Computed values

N vacancy near the heterointerface of Al0.25Ga0.75N grown pseudomorphically on GaN(0001), 1.0 Å into the Al0.25Ga0.75N from interface 1, the Ga face, (0001), of GaN against Al0.25Ga0.75N, total charge +1, reaction: the N vacancy + H2 → 2 H on its cations by HSE06 + transition-state theory with a kT/h prefactor (remark: one path at one site in one model; not checked against measurements) → log10 of the ZPE-corrected reverse rate constant in s⁻¹ at 125 °C -11.2, log10 of the ZPE-corrected reverse rate constant in s⁻¹ at 400 °C -1.1
pristine (010) surface of β-Ga2O3, ordered monolayer of the amine C18H39N (R-NH2 → RNH2*, R = octadecyl), 2.91 molecules per nm², 2 per cell by rev-vdW-DF2 (remark: includes a rearrangement of the surface) → no. of gauche bonds in tails 0 per cell, average number of bonds formed with the substrate 1 per molecule, bond length ⟨r(N_mol–Ga_surf)⟩ 2.04 angstrom
cyclo[CH(SiI3)CHCHCHCH] adsorbed on Si/Ti-terminated Ti5Si3(0001) by rev-vdW-DF2 (remark: the program warned about an electronic state; some starts fell apart, so it may be short-lived) → nearest surface Ti distance from adsorbate C 2.12 angstrom, nearest surface Ti distance from adsorbate H 1.97 angstrom, nearest surface Si distance from adsorbate C 2.31 angstrom, r_max(I–Si), adsorbate-internal bonds 2.46 angstrom, d_Si–C of the adsorbed species 1.91 angstrom, d_C–H of the adsorbed species 1.15 angstrom
carbon (Fd-3m, No. 227), nitrogen-vacancy pair (NC–VC), net spin 1 μB at charge 0 and 2 μB at charge -1 by DD-r2SCAN (remark: may be a broken-symmetry spin state; such values missed their lab check) → vertical emission energy for radiative electron capture at charge state 0 2.67 eV, vertical excitation energy from the defect level to the CBM, initial charge state -1 2.90 eV, classical (Franck-Condon) emission energy for radiative hole capture at charge -1 2.69 eV, E_opt (vertical), hole photoionization to the valence band from charge 0 2.92 eV
polar orthorhombic (Pca21) ZrO2 with Zn on 3.12% of the cation sites and Mo on 3.12% of the cation sites, stress-free, one quasi-random Zr30ZnMoO64 cell, uniform polarization reversal with oxygen crossing the cation planes, through Pbcm by HSE06 on r2SCAN+rVV10 geometries → calculated energy band gap (at the transition state) 3.09 eV
CuAu-I ordered InGaAs2 (P-4m2), Si on In's site next to Zn on Ga's site, In and Ga in alternate (001) planes (the real alloy is mostly random), charge 0, atom: Si with 4 As at 2.39 to 2.42 Å, part of the defect by PBEsol ΔSCF on r2SCAN geometries (remark: such values missed their lab check; one k-point can split like atoms by about 0.3 eV; the frozen core may make Si's shifts 10 to 20% too large) → ΔE_B(Si 2p) relative to Si_Ga (q = +1) -0.32 eV
Ir(100) slab, initially bare, with F surface coverage of 3.4 atoms per square nanometre, 1.18 nm² cell by r2SCAN+rVV10 → initial-state mean Bader charge of the surface iridium atoms that go on to bond 1 added F -0.06 e, q_Ir from Bader analysis, averaged over surface Ir with 1 bonded added F, after modification 0.22 e, pre-modification average Ir–Ir back-bond distance (bonds that remain unbroken) at surface Ir sites that bind 1 added F 2.673 angstrom, post-modification average Ir–Ir back-bond distance (unbroken bonds) at surface Ir sites with 1 added F 2.703 angstrom
beta-silicon nitride, germanium-hydrogen pair (Ge_{Si}–H_{i}), net spin 1 μB at charge -2 and 0 μB at charge -3, in a metastable form at charge -3 by HSE06 + one-dimensional multiphonon theory (remark: it has rearranged away from the named sites; one charge is never the lowest (negative U); the pair isn't bound at some charges; the repulsion is overstated; depends on where the coupling is taken; such values missed their lab check badly, and real capture can be far faster) → direct MPE electron capture cross section at room temperature (initial charge -2) 2e-24 cm², direct MPE electron capture cross section at 450 K (initial charge -2) 1.2e-22 cm², C_n (300 K, direct multiphonon capture, defect charge q = -2 before capture) 2.8e-17 cm³/s
ZrSSe (S-Zr-Se from the bottom) on SnSe2 bilayer in AbC AbC stacking, sites lettered from the bottom, anions in capitals, strained to a common lattice by DFT (LDA) (remark: not checked against measurements) → calculated energy band gap 0.43 eV
lone Bi adatom on H/Si(111) with every first-layer Si atom bearing one H by r2SCAN+rVV10 (remark: this method missed its lab check on metal adatoms; it has partly or wholly broken a bond of the surface) → energy of adsorption from the free atom (negative for stable adsorption) -1.094 eV
amorphous In-Ga-O with In:Ga = 1:5, 14 non-hydroxyl O atoms (those within 4 Å of the defect) at interstitial H (charge -1; as a hydroxyl; nearest metals Ga at 2.2 Å, Ga at 2.4 Å, In at 2.7 Å, In at 3.0 Å and Ga at 3.2 Å) by DFT-r2SCAN (remark: not checked against measurements; a learned potential made the glass; metals trap two of the electrons, and in HSE06 such forms are almost never as stable as charge +1; includes a lasting rearrangement of the glass; without the cell's charged background, about 0.2 eV higher per unit of positive charge) → average initial-state O 1s core-level binding energy shift relative to the same atoms in the defect-free structure -0.10 eV
prereaction complex for gas-phase formation of RuH2(SiH2Cl)Cl(PF3)3 from RuH2(PF3)3 and SiH2Cl2 by oxidative addition (OA), singlet by ωB97X-D3(BJ) → entropy relative to the separated reactants at 298 K and 1 bar -187.5 J/(mol K), length of the additional Ru-H bond between the two reactants 1.66 angstrom, Mayer bond order of the additional Ru–H bond between the two reactants 0.50, length of the additional H-Si bond between the two reactants 2.19 angstrom, Mayer bond order of the additional H–Si bond between the two reactants 0.17, Hirshfeld fragment charge (first reactant) 0.17 e
hydrogen–oxygen-vacancy complex in the vicinity of the Si(001)–HfO2 interface, 1.1 Å into the amorphous HfO2 from interface 1, the upper (001) face of Si against HfO2 by DFT-HSE06 (remark: one site in one model; not checked against measurements) → E_B for H relative to H_i 6.9 Å into a-HfO2 (E_F at Si VBM, E_B > 0 bound) 0.07 eV, energy gained by binding H, relative to interstitial H 6.9 Å into a-HfO2, for E_F at the centre of the Si gap 0.07 eV
pristine AlN(10-10), F atom (in BF2; bonded to B) of reacted BF3 (split into BF2 (on Al and N) and F (on Al)), coverage 1.08 per nm² by PBEsol ΔSCF on r2SCAN+rVV10 geometries (remark: its lab check passed, but had no case like this; other products may be lower) → F 1s binding energy (referenced to the vacuum level of the adsorbate-free surface, calibrated to one measured line) 692.52 eV
atomic H adsorbed on Si-terminated Mo3Si(110) precovered with 8.9 C per nm², 1.35 nm² cell by rev-vdW-DF2 (remark: this method missed its lab check on clean surfaces; the surface itself rearranges; may include a further rebuilding of the surface) → H2(g)-referenced formation energy -0.60 eV, adsorption energy difference from the bare surface (positive if weaker) -0.52 eV
MgO (Fm-3m), Li on Mg's site, charge +1, spin 1, about Cs symmetry by r2SCAN on HSE06 geometries (remark: HSE06, which gave the structure, may spread the hole too far) → total spin population on the Li atoms 0.00 electrons, total spin population on the Mg atoms -0.07 electrons, total spin population on the O atoms 2.07 electrons